Calculated properties

## a free-standing (111) film of 5 cation layers cut from rhombohedral (R3) HfO2, indexed on a 5.1 × 5.1 × 5.1 Å cell, with 1 × (F⁻ added on the positive face and O replaced by F on the negative face) per 44 Å² cell
r²SCAN+rVV10 results
remark: not checked against measurements; it may have no barrier to the lower form; only metastable
mean cation–F bond length for 2-coordinate F on the negatively polarized surface: 2.15 angstrom
avg. F Bader charge (bound to 2 cations, negative polar face): -0.77 e
mean cation–O bond length for 2-coordinate O on the negatively polarized surface: 2.00 angstrom
avg. O Bader charge (bound to 2 cations, negative polar face): -1.27 e
mean cation–O bond length for 3-coordinate O on the negatively polarized surface: 2.13 angstrom
avg. O Bader charge (bound to 3 cations, negative polar face): -1.33 e

## a free-standing (001) film of 2 cation layers cut from polar orthorhombic (Pca21) Hf0.5Zr0.5O2, polar axis c, Hf and Zr in alternate planes, with 2 × (O replaced by 2 F) on each face per 26 Å² cell, faces named by its polarization as cut
r²SCAN+rVV10 results
remark: not checked against measurements; the film left that phase as it relaxed, and what it became depends on the search
average bond length of 2-fold coordinated F at the positive polar surface: 2.11 angstrom
average Bader charge on F atoms bonded to 2 cations at the positively polarized surface: -0.74 e
average bond length of 3-fold coordinated O at the positive polar surface: 2.07 angstrom
average Bader charge on O atoms bonded to 3 cations at the positively polarized surface: -1.28 e